formula	symmetry	case	theory	remark	result
Hf(NEtMe)4 adsorbed on amorphous InGaZnO4 with 6.9 OH per nm²	-	molecularly adsorbed at 0.43 per nm²	rev-vdW-DF2//r²SCAN+rVV10	not checked against measurements; one small patch, and a learned potential made the glass; the surface is metastable, as it has a lower form; at best metastable, as a reacted form is lower in r2SCAN+rVV10	adsorption energy E_ads (negative = exothermic) -2.12 eV
α-cristobalite SiO2(101) with 4.9 F per nm², after adsorbing 1.2 HF per nm²	-	removal of one surface atom as H2O(g), 1.63 nm² cell	r²SCAN+rVV10	not checked against measurements; a rebuilt layer, which a real surface needn't reach; an upper bound	minimum removal energy over the sites sampled, any ligands coming from the surface 0.20 eV
monoclinic HfO2	P21/c	N on O's site, on the O site with 4 Hf neighbours at a mean 2.20 Å, net spin 1 μB at charge 0 and 0 μB at charge -1, in a metastable form at charge 0	HSE	one charge is never the lowest (negative U); such values missed their lab check	emission FWHM at 0 K for electron capture in charge state 0 0.54 eV
otherwise clean Si(001)-(2×1) surface	-	reaction C3H7* → H* + C3H6(g) (β-hydride elimination; the group's β H atom goes to the Si atom that bore the alkyl) at the two atoms of one dimer (Si-C3H7 and Si-H), in-plane supercell area 2.36 nm²	RPBE//r²SCAN+rVV10	not checked against measurements	overall reaction energy, products separated 0.95 eV
conversion of adsorbed CH3OH and adsorbed fluorine into adsorbed CH3O and adsorbed HF on Mo(110)	-	-	harmonic transition-state theory on RPBE//rev-vdW-DF2	-	log10(k_rev/s⁻¹) at 300 °C, per site at unit coverages 9.5
hydroxylated alpha-Al2O3 (0001) carrying 15.3 × 10¹⁴ bridging OH/cm²	-	band of the bend of CH bonded to two C (mixed with the bend of CH bonded to two C and Hf; the 7th highest in wavenumber of 7 such; 2 modes per cell) at the reacting site after the step O-H* + Hf(MeCp)2Me(OMe) → O-Hf(MeCp)2(OMe)* + CH4, 1.4 nm² per periodic cell	rev-vdW-DF2	such values missed their lab check in r2SCAN+rVV10; the product may have lower forms	intensity-weighted mean harmonic frequency 725 1/cm
bare Ru(0001)	-	S atom (bonded to 4 F, and to 2 Ru of the surface) of intact adsorbed SF4, coverage 0.99 per nm²	RPBE ΔSCF on r²SCAN+rVV10 geometries	not checked against measurements; at best metastable, as a reacted form is lower	XPS chemical shift of S 2p3/2 vs. S bonded to 4 F in SF4(g) (adsorbate-free surface work function added) -5.86 eV
the reaction H2* + I* → HI* + H* on N/Ti-terminated TiN(100)	-	-	rev-vdW-DF2	not checked against measurements	ΔEr (each adsorbed species calculated separately) 1.85 eV